First-principles data

| compound | system | functional | remark | result |
|---|---|---|---|---|
| uncovered (111) face of iridium | Cl atom (bonded to Ir of the surface; one of 4 alike) of intact adsorbed SnCl4, adsorbed at a surface density of 0.98 × 10¹⁴ per cm² | r2SCAN on r2SCAN+rVV10 geometries | partly dissociated, with a bond stretched by over 18%; at best metastable, as a reacted form is lower | Bader charge of Cl (ground state) -0.47 e; Bader charge of Cl (with the core hole, counting its charge) 0.01 e; adsorbate's gain of Bader electrons with the core hole (which overstates the charge transfer) 0.65 |
| α-cristobalite SiO2(101) with 2.4 OSiMe3 and 2.4 OH per nm² | Cl atom (bonded to Al; one of 2 alike) of intact adsorbed AlMeCl2, coverage 0.61 per nm² | r2SCAN on r2SCAN+rVV10 geometries | one of several forms of this termination | Bader charge of Cl (ground state) -0.81 e; Bader charge of Cl (with the core hole, counting its charge) -0.01 e; adsorbate's gain of Bader electrons with the core hole (which overstates the charge transfer) 0.12; range of the initial-state Cl 2p3/2 shifts over the like atoms (highest less lowest) 0.19 eV |
| F-terminated Si(111) (one F per top-layer Si atom) | Cl atom (in C2H6AlCl; bonded to Al, and to Si of the surface) of reacted AlMe2Cl (turned into C2H6AlClF (with F from the slab, on Si)), adsorbed at a surface density of 0.87 × 10¹⁴ per cm² | r2SCAN on r2SCAN+rVV10 geometries | an idealized termination; other products may be lower | Bader charge of Cl (ground state) -0.76 e; Bader charge of Cl (with the core hole, counting its charge) -0.06 e; adsorbate's gain of Bader electrons with the core hole (which overstates the charge transfer) 0.24 |